r²SCAN+rVV10//rev-vdW-DF2 run on RuCl3(ads) → RuCl2(ads) + Cl(ads) on the Ru(0001) surface (remark: this method puts whole depositions too far uphill) finished: Δ_rE for separately adsorbed species = -1.03 eV